transition-state theory on r2SCAN+rVV10 predicts that one triplet O2 molecule in La2Si2O7 (amorphous) (bottleneck of one cell, d(center–nearest atom) = 1.36 Å in the unperturbed host, guest–host d_min = 2.51 Å for O···O) (remark: not checked against measurements; a learned potential made the glass; bonds of the glass change; the search can miss sites where the gas takes an electron or reacts; a lower path may be missing; uncertain by an order of magnitude or more; a real film may be far more permeable) has a common logarithm of that cell's permeation coefficient in mol/(m s Pa) for a dilute gas at 25 °C of -54.2, a common logarithm of that cell's permeation coefficient in mol/(m s Pa) for a dilute gas at 200 °C of -39.9, a common logarithm of that cell's permeation coefficient in mol/(m s Pa) for a dilute gas at 400 °C of -32.6 and a common logarithm of that cell's permeation coefficient in mol/(m s Pa) for a dilute gas at 900 °C of -25.2.